HSE06-D3(BJ)//r2SCAN+rVV10 run on fluorinated α-Al2O3(0001), with 10.2 F per nm², reaction Al* + F* + C2H6(g) → Al(C2H5)* + HF(g) at a top Al atom (originally bonded to 3 F and 3 O), in a rebuilt form of the surface, 1.37 nm² cell (remark: not checked against measurements; a state may be metastable; the starting site has a lower form; the surface has many rebuilt forms, and lower ones may exist) finished: reaction energy of the ligand's uptake = 1.70 eV